Mn₂O₆Ti (P1)
functional: r2SCAN+U
formation enthalpy: -2.30 eV per atom